According to DFT (PBEsol), In<sub>2</sub>Al<sub>5</sub>Ga<sub>3</sub>N<sub>10</sub> (Pm) has a mixing energy relative to InAl<sub>4</sub>N<sub>5</sub> and InGa<sub>4</sub>N<sub>5</sub> in the R-3m structure of 15.95 meV per atom.